Computed values

compound	case	functional	distance between the Ru and C atoms whose bond is broken in the reaction [angstrom]	Ru–C Mayer BO (bond cleaved in the reaction)	distance between the Al and Cl atoms whose bond is broken in the reaction [angstrom]	Al–Cl Mayer BO (bond cleaved in the reaction)	separation of the ruthenium and chlorine atoms between which the reaction forms a bond [angstrom]	Mayer bond order of the Ru–Cl bond formed in the reaction
reactant complex of the gas-phase ligand exchange Ru(CH3)Cp(CO)2 + AlCl3 → RuCpCl(CO)2 + Al(CH3)Cl2	multiplicity = 1	ωB97X-D3(BJ)	2.13	0.94	2.11	1.11	4.31	0.00